First-principles data

tetragonal CuMgZr2 in P4mm, No. 99; r²SCAN, for the best-conducting or the mean polarisation (remark: above a zero of ε1 at 0.60 eV that is too damped to count); lowest plasmon resonance energy (max-conductivity or avg. polarization) 13.73 eV
Co2Si3 in P-3m1; r²SCAN, for the best-conducting or the mean polarisation (remark: above a zero of ε1 at 0.63 eV that is too damped to count); lowest plasmon resonance energy (max-conductivity or avg. polarization) 21.74 eV
Ti5Si4 in P41212; r²SCAN, for the best-conducting or the mean polarisation (remark: above a zero of ε1 at 0.88 eV that is too damped to count); lowest plasmon resonance energy (max-conductivity or avg. polarization) 18.82 eV
cubic Al3Se4 in P-43m, No. 215; r²SCAN+rVV10, for the best-conducting or the mean polarisation; lowest plasmon resonance energy (max-conductivity or avg. polarization) 1.83 eV